{"formula": "monoclinic HfV3O8", "sg": "#12", "xc": "r2SCAN", "density of states within about 0.4 eV of the Fermi level [states/eV per atom]": 0.385, "spin polarisation near the Fermi level [%]": 99.85, "largest spin moment on one atom [μB]": 1.128}
{"formula": "monoclinic Ni2AgS4", "sg": "#10", "case": "under biaxial strain of -2.4% in the (001) plane", "xc": "r2SCAN", "density of states within about 0.4 eV of the Fermi level [states/eV per atom]": 0.357, "energy relative to the unstrained cell [meV/atom]": 8.326, "mean in-plane stress, positive in tension [GPa]": -3.191}
{"formula": "triclinic CuMoSe4", "sg": "#2", "xc": "AM05", "density of states within about 0.4 eV of the Fermi level [states/eV per atom]": 0.516}
{"formula": "orthorhombic Mn2IrCo2CuAl2", "sg": "#23", "xc": "r2SCAN", "density of states within about 0.4 eV of the Fermi level [states/eV per atom]": 0.371, "spin polarisation near the Fermi level [%]": 13.92, "largest spin moment on one atom [μB]": 3.424}